r2SCAN gives CsVP2S7 in C2 a volumetric mass density of 2.72 g cm⁻³, an energy relative to competing phases of -35 meV per atom and an energy of cohesion of 3.77 eV per atom.